compound	symmetry	case	functional	result
Ba₂LuPO₆	Fm3̄m	with the lattice vectors of Ba₂LuSbO₆	DD-r2SCANH	computed band gap 5.31 eV
alpha-oxygen	-	at 3 GPa	BLYP+D3	largest spin moment on one atom 1.000 μB